DFT results

(0001) face of hexagonal-phase La$_{2}$O$_{3}$ after hydroxylation, with OH at an areal density of 10.0 nm⁻², C atom (in C6H6N; bonded to H and 2 C; one of 5 alike) of the adsorbed product of the step OH* + aniline → NHPh* + H2O, adsorbed at a surface density of 0.83 × 10¹⁴ per cm² | r2SCAN on r2SCAN+rVV10 geometries (remark: one of several forms of this termination; the surface is metastable, as it has a lower form; the product may have lower forms) | Q$_{Bader}$ of C (ground state) -0.06 e | range of initial-state C 1s core-level shifts among like atoms (max − min) 0.42 eV
the reaction H2O2* → OOH* + H* on Mo(110) precovered with 2.3 (Cp) per nm², 1.75 nm² cell | r2SCAN+rVV10//rev-vdW-DF2 (remark: the same calculation in rev-vdW-DF2 missed its lab check on clean surfaces' barriers; only an estimate, as no saddle converged; a reactant or product has no intact minimum) | transition-state energy relative to the gas-phase reactant -1.71 eV
Si–O bond cleavage in Si(OH)$_{3}$-OSi(NH$_{2}$)$_{3}$ (silicon oxynitride cluster model) via acid hydrolysis with H$_{3}$O⁺ in water, microsolvated by 3 extra waters, 1 mol/L etchant, associative route | ωB97M-V/C-PCM//B3LYP-D4 (remark: this method missed its lab check) | ΔG(separated reactants → reactant complex) at 25 °C -31.5 kJ mol⁻¹ | free energy of TS1 with respect to the isolated reactants at 25 °C (Si–O formation with 2 H transfers) 47.4 kJ mol⁻¹ | ΔG$_{IM}$ relative to the sum of the isolated reactants (adduct intermediate, T = 25 °C) 18.7 kJ mol⁻¹ | ΔG$_{TS2}$ relative to the free reactants (Si-O breaking, T = 25 °C) 72.5 kJ mol⁻¹ | free energy of the product complex with respect to the isolated reactants at 25 °C -6.2 kJ mol⁻¹
monoclinic HfO$_{2}$ (space group P2$_{1}$/c), Sn-on-Hf substitution adjacent to an Y-on-Hf substitution (Sn$_\text{Hf}$–Y$_\text{Hf}$), charge 0, spin 1/2, about C1 symmetry, nucleus: O with 1 Sn at 2.01 Å, 1 Hf at 2.10 Å, 1 O at 2.23 Å and 1 Y at 2.39 Å, 2.23 Å from the atom with the most spin | PBEsol on HSE06 geometries | ¹⁷O hyperfine coupling (A$_{xx}$ + A$_{yy}$ + A$_{zz}$)/3 -26.8 MHz | uniaxial hyperfine constant b of the oxygen-17 nucleus (A∥ = a + 2b) -50.8 MHz | ¹⁷O quadrupolar coupling constant C$_{Q}$ 5.83 MHz | spin density integrated over the atom's Voronoi cell 0.329 electrons
nickel silicide Ni$_{2}$Si (space group Pnma), P on Si's site near Si on Ni's site, replacing one 4c Ni atom whose nearest neighbor is Si at 2.29 Å | r2SCAN (remark: not checked against measurements) | ΔE$_{f}$ relative to substitutional P on the Ni sublattice, at the 4c Ni site with its closest neighbour Si at 2.29 Å -0.44 eV
H-terminated Si(111) (one H per surface Si atom), reaction Si-H* + Zr(NMe2)4 → Si-Zr(NMe2)3* + HNMe2 (ligand exchange on a hydrogen-ended surface), 1.15 nm² supercell | transition-state theory on HSE06-D3(BJ)//r2SCAN+rVV10 (remark: not checked against measurements; a lower path may exist) | log10(k/s⁻¹) from the adsorbed state at 100 °C 5.8 | log10(k/s⁻¹) from the adsorbed state at 200 °C 7.3 | log10(k/s⁻¹) from the adsorbed state at 300 °C 8.3 | log10(k/s⁻¹) from the adsorbed state at 400 °C 9.0
Ga$_{2}$O$_{3}$(010) (β phase, clean surface), band of the symmetric N-C stretch of CH3 bonded to N (one mode per cell) at the reacting site after the step SiMe3(NMe2) → SiMe3* + NMe2*, cell area 1.4 nm² | r2SCAN+rVV10 (remark: the product may have lower forms) | mean length of the bonds involved in the stretch 1.489 Å | Cartesian IFC between the bonded atoms in the bond direction 16.5 eV/Å²
amorphous In-Ga-Zn oxide (In:Ga:Zn = 1:3:2), Ga atom (bonded to 4 O; 2.65 Å from the defect) at interstitial H (charge +1; as a hydroxyl; nearest metals Ga at 2.3 Å, Zn at 2.4 Å, Zn at 2.4 Å, Ga at 2.7 Å and Zn at 2.7 Å) | r2SCAN (remark: not checked against measurements; a learned potential made the glass; without the cell's charged background, about 0.2 eV higher per unit of positive charge; with the core hole its sign may differ) | initial-state Ga 1s core-level binding energy shift relative to the Ga average in the defect-free film 0.12 eV | initial-state gallium 1s core-electron binding energy minus that of the same atom without the defect 0.24 eV
a parallel bilayer of WSi2N4 with its upper layer shifted 5/12 of the cell's long diagonal from AbBcBbA AbBcBbA stacking, under a vertical pressure of 1 GPa, sites lettered from the bottom, anions in capitals, AbBcBbA BcCaCcB is at 1/3 | r2SCAN+rVV10 (remark: not checked against measurements) | energy (enthalpy) relative to AbBcBbA BcCaCcB stacking 9.00 meV per unit cell | d$_{int}$ (distance between the layers' facing atomic planes) 2.950 Å | electrostatic potential jump from the vacuum below to the vacuum above 110.2 mV
β-Ga$_{2}$O$_{3}$:Bi (C2/m) with [Bi] = 3.2×10²¹ cm⁻³ (8.33% of the Ga sites), ordered neutral dopants, site CN = 6 (O neighbors), undoped-host lattice (r2SCAN), w/o SOC | HSE06 on r2SCAN geometries (remark: not checked against measurements) | calculated average energy of the Bi s in-gap band measured from the valence-band maximum 1.63 eV | calculated bottom of the Bi s level in the gap, above the valence band edge 1.48 eV | calculated top of the Bi s level in the gap above the valence band edge 1.73 eV | filling of the Bi s level in the gap 100 % | Bi character of the Bi s-like in-gap state 30 %
HfO2/SiO2 on Si0.75Ge0.25(001) strained to Si, O atom (bonded to 2 Si at 1.61 to 1.64 Å with an angle of 145°; 3.5 Å from the defect's centre; 1.0 Å into the amorphous SiO2 from the Si0.75Ge0.25/SiO2 interface at the channel's upper face) at an O vacancy with added H and OH (charge 0; 0.2 Å into the amorphous SiO2 from the Si0.75Ge0.25/SiO2 interface at the channel's upper face) in a stack | PBEsol ΔSCF on HSE06 geometries (remark: atoms' shifts narrowly missed their lab check; one small model of the interface; the alloy is an ordered stand-in) | O 1s XPS peak shift on the binding-energy scale, measured from the mean position inside the defect-free amorphous SiO$_{2}$ covering the top of the channel -0.37 eV | initial-state ΔE$_{B}$ of O 1s relative to the mean line in amorphous SiO$_{2}$ on the channel's upper surface without the defect 0.08 eV | final-state ΔE$_{B}$ of O 1s relative to the mean line in amorphous SiO$_{2}$ on the channel's upper surface without the defect -0.45 eV
α-cristobalite SiO2(101) with 4.9 single silanols per nm², loss peak (mostly the O-H stretch of hydrogen-bonded OH bonded to Si; the higher in wavenumber of 2 such) in the infrared difference spectrum (after less before, reacting groups only, field normal to the surface, 20 cm-1 line width) of the step B-O-H* + HfCl4 → B-O-HfCl3* + HCl (earlier: BCl3 binds at O-H and loses Cl as HCl, then H2O replaces the grafted group's Cl with OH, releasing HCl (twice)), 1.6 nm² cell | r2SCAN+rVV10 (remark: such values missed their lab check in r2SCAN+rVV10; the product may have lower forms) | wave number (harmonic) 3593 1/cm
InGaZnO4, recoiling O atom, layered, Ga/Zn-ordered structure, axes b < a < c, bonded to 3 In and 1 Zn, 182-atom cell at 0 K, kicked about 3° off [001], 60° from pointing at a bonded neighbour, on a line that passes 1.7 Å from the Zn atom 4.1 Å ahead, one trajectory after a recoil of 14.3 eV | RPBE on r2SCAN geometries (remark: not checked against measurements) | total formation energy of the relaxed residual defects 6.00 eV
clean Pd(111) surface, surface Pd atom (bonded to H and 9 Pd, and to Ge of the adsorbate; 0.1 Å above the adsorbate-free surface's top heavy atom; one of 3 alike) beside reacted GeH4 (split into GeH (on Pd) and 3 × H (on Pd)), adsorbed at a surface density of 0.95 × 10¹⁴ per cm² | PBEsol ΔSCF on r2SCAN+rVV10 geometries (remark: its lab check passed, but had no case like this; other products may be lower) | Pd 3d5/2 BE (vs. E$_{F}$, one-point calibration to experiment) 335.82 eV | XPS chemical shift of Pd 3d5/2 from the substrate component 0.73 eV
SnF$_{4}$(001) facet, reaction Sn* + 4 F* + 2 SiBr4(g) → Sn vacancy + SnF2Br2(g) + 2 SiFBr3(g) at a top Sn atom (originally bonded to 6 F), 1.65 nm² surface cell | ωB97M-V//r2SCAN+rVV10 (remark: r2SCAN+rVV10 missed its lab check on which materials etch) | overall reaction energy per atom removed 2.02 eV
amorphous GeSe, reaction Ge-Ge + HCl → Ge-Cl + H-Ge of one molecule with one Ge-Ge bond, at one 2.52 Å bond picked as typical, with the attacked Ge bonded to 4 Ge, and the leaving Ge to 2 Se and 2 Ge at angles of 85°, 114° and 120° to the bond | r2SCAN+rVV10 (remark: this method missed its lab check on reaction energies; a learned potential made the glass; other bonds change too) | reaction Gibbs energy at 25 °C and 1 bar partial pressure of each gas 1.78 eV | reaction Gibbs energy at 400 °C and 1 bar partial pressure of each gas 2.36 eV | reaction Gibbs energy at 900 °C and 1 bar partial pressure of each gas 3.10 eV